The (110) face of Nb3Ag2 in I4/mmm, no. 139 (thickness t = 4.7 Å) was studied in WC, where its density of states within about 0.2 eV of the Fermi level equals 0.886 states/eV per atom.

A Nb substitutional on Ta (Nb_{Ta}) (site 3 of 3) in VTaC2 in P3, no. 143 (1 out of 9) was studied in PET-MAD-S 1.6 (machine-learned potential), where its substitution energy equals 0.15 eV.

The (10-10) face of IrF3 in R-3c, no. 167 (thickness t = 4.3 Å) was studied in HSE06 (remark: doubtful: it includes the strain energy of another functional's geometry), where its surface energy equals 1.26 J/m2.

Within PBEsol, the (010) face of CaZnAs in C2/m, no. 12 (thickness t = 6.3 Å) is found to have an electron affinity of 3.43 eV.